Simulation summary

Compound; Space group; Case; Functional; Electron band mass [m0]
rhombohedral Bi₂Te₃; R-3m, No. 166; isolated sheet, layer count 3; PBE+D3(BJ); 0.08
monoclinic ScGaO₃; C2/m, No. 12; -; DFT-LDA; 0.42